Calculated properties

hydroxylated (101) surface of α-cristobalite SiO2 with 4.9 single silanol groups nm⁻², etch step (*O)3Si(OH) + HF(g) → (*O)3SiF + H2O(g) (HF replacing OH, with a neighbouring group of the surface as the proton's relay), 1.63 nm² cell
functional: r2SCAN+rVV10
lower bound on the transition state's imaginary frequency: 231 cm-1